Computed values

The reaction O-H* + InMe2(dmp) → O-InMe(dmp)* + CH4 (first ligand exchange; dmp = 3-dimethylaminopropyl) on (0001) surface of α-Al2O3, hydroxylated with 15.3 bridging OH per nm² (periodic cell with a 1.37 nm² cross section) was studied in HSE06-D3(BJ)//r²SCAN+rVV10, where its computed thin-slab band gap including surface states before the reaction equals 5.60 eV, its vacuum-aligned highest occupied eigenvalue of the initial slab equals -6.36 eV, its pre-reaction slab LUMO (vs. vacuum) equals -0.76 eV, its computed final-state band gap Eg of the thin slab (with surface states, without any gas-phase product) equals 5.10 eV, its E_HOMO − E_vac of the slab after the reaction step with any gaseous product removed equals -5.93 eV and its vacuum-referenced LUMO level of the slab after the step and desorption of any gaseous product equals -0.83 eV.

Within r²SCAN+rVV10, a rearranged form of hydroxylated tetragonal SrTiO3(001), SrO-ended, with OH that bridge two Sr and lattice OH, after adsorbing 5.0 HF per nm² (1.21 nm² cell) (remark: a rebuilt layer, which a real surface needn't reach) is found to have an average Bader atomic charge before the modification, for lifted surface O bonded to 1 of the added H of -1.41 e, a mean Bader charge on the modified surface, lifted O bonded to 1 added H of -1.24 e, an average length of the intact O–Sr back bonds before surface modification (lifted surface O bonded to 1 added H) of 2.532 Å and an average length of the intact O–Sr back bonds after surface modification (lifted surface O bonded to 1 added H) of 2.775 Å.

Within DD-PBE0 on HSE06 geometries, Cl replacing C neighboring vanadium replacing Si in 4H-silicon carbide (4H polytype, charge -1, spin 3/2, on the hexagonal site of C and the hexagonal site of Si, about Cs symmetry, nucleus: C with 4 Si at 1.87 to 1.91 Å, 4.53 Å from the atom with the most spin, mean of 3 alike) is found to have an isotropic ¹³C hyperfine coupling constant of 6.34 MHz, an axial component b of the carbon-13 hyperfine tensor (A∥ = a + 2b) of 0.59 MHz and a spin-up minus spin-down electron count in the atom's Voronoi cell of 0.015 electrons.

Within HSE06 ΔSCF on r²SCAN geometries, B replacing Si neighboring an O vacancy in zircon-type hafnium orthosilicate (charge +1, atom: Hf with 7 O at 1.99 to 2.26 Å, 2.3 Å from the defect) (remark: such values missed their lab check, which had only other elements; the frozen core may make Hf's shifts 10 to 20% too large) is found to have a Hf 4f XPS chemical shift relative to the defect-free host of 0.63 eV.

Within r²SCAN on HSE06 geometries, Ti replacing La in hexagonal lanthana (charge +2, spin 1/2, about Cs symmetry, nucleus: La with 7 O at 2.35 to 2.83 Å, 4.98 Å from the atom with the most spin, mean of 2 alike) is found to have a spin-up minus spin-down electron count in the atom's Voronoi cell of 0.000 electrons.

An H atom (neighbours Ga at 1.62 Å (which has 3 O), Zn at 1.72 Å (3 O); nearest O at 2.64 and 2.65 Å) at an O vacancy holding two H (charge +2; as one H on metal and a hydroxyl; the missing O was bonded to 1 Ga and 3 Zn; nearest metals Ga at 1.6 Å, Zn at 2.1 Å, Zn at 2.1 Å, Zn at 2.6 Å and In at 3.4 Å) in amorphous mixed oxide of indium, gallium and zinc in the atomic proportions 1:3:6 was studied in LAK on r²SCAN geometries (remark: such values missed their lab check, which had only other elements; a learned potential made the glass), where its ²H C_Q equals 0.073 MHz and its asymmetry parameter of the nuclear quadrupole interaction equals 0.37.

Within r²SCAN+rVV10, OH/H-terminated GaN(10-10) (OH on every top Ga, H on every top N) with 6.1 OH nm⁻² exchanged for Br (lateral cell area of 0.99 nm²) is found to have a ⟨q_Bader⟩, added Br, CN_Ga = 1 of -0.54 e and a r(Br-Ga), average bond length for added Br atoms bonded to 1 Ga of 2.313 Å.

Within r2SCAN, Se replacing O in β-gallium(III) oxide (3-fold Ga-coordinated O site, mean distance 1.91 Å, total magnetic moment 1 μB for q = +1 and 0 μB for q = 0) (remark: one charge is never the lowest (negative U); such values missed their lab check) is found to have a 0 K emission peak width (FWHM) for capture of a CBM electron by the +1 charge state of 0.47 eV.

an added carbon atom in amorphous Ru37Ta37N26 (without quantum tunnelling, averaged across cells) was studied in RPBE + harmonic transition-state theory on rescaled r²SCAN geometries and vibrations (remark: not checked against measurements; an unconverged hop may be higher; a cell of the glass isn't fully settled; the settled glass's own saddles weren't calculated, which makes the barrier unsure; for H in metallic glasses such barriers are mostly above the measured ones; a learned potential made the glass; may be off by several orders of magnitude), where its log10 of the diffusion coefficient in m²/s at 25 °C equals -38.8, its log10 of the diffusion coefficient in m²/s at 100 °C equals -32.3 and its log10 of the diffusion coefficient in m²/s at 400 °C equals -20.7.

Within HSE06 on r²SCAN geometries, an In atom (neighbours O at 2.13, 2.17, 2.20, 2.34 and 2.42 Å; H at 1.80 Å; nearest metal In at 3.23 Å; 1.8 Å from the defect) at an O vacancy holding two H (charge 0; as two H on metals; the missing O was bonded to 3 In; nearest metals In at 2.0 Å, In at 2.3 Å, In at 2.5 Å, Zn at 2.9 Å and In at 3.4 Å) in amorphous In-Zn-O with In:Zn = 5:1 (remark: such values missed their lab check, which had only other elements; a learned potential made the glass) is found to have a quadrupole coupling constant C_Q of ¹¹⁵In of 350 MHz and an asymmetry parameter of the nuclear quadrupole interaction of 0.48.

Within r²SCAN ΔSCF, a Ga atom (with a share of the trapped electrons; neighbours O at 1.88, 1.90 and 1.91 Å; nearest metal Ga at 2.44 Å; 2.62 Å from the defect) at an O vacancy holding one H (charge -1; as H on metal; the missing O was bonded to 1 In, 2 Ga and 1 Zn; nearest metals Ga at 1.7 Å, Zn at 2.1 Å, In at 2.3 Å, Ga at 2.6 Å and Ga at 3.4 Å) in amorphous In-Ga-Zn oxide (In:Ga:Zn = 1:4:1) (remark: not checked against measurements; a learned potential made the glass; metals trap two of the electrons, and in HSE06 such forms are almost never as stable as charge +1; includes a lasting rearrangement of the glass; without the cell's charged background, about 0.2 eV higher per unit of positive charge) is found to have a Ga 2p core-level binding energy shift relative to the Ga average in the defect-free film of -0.32 eV.

Within r²SCAN+rVV10, wurtzite ZnO with Na on 25% of the cation sites and B on 25% of the cation sites (stress-free, one quasi-random Zn24Na12B12O48 cell, single domain) (remark: not checked against measurements) is found to have an elastic stiffness constant C11 of 129 GPa, an elastic stiffness constant C12 of 78 GPa, an elastic stiffness constant C13 of 66 GPa, an elastic stiffness constant C33 of 106 GPa and an elastic stiffness constant C44 of 26 GPa.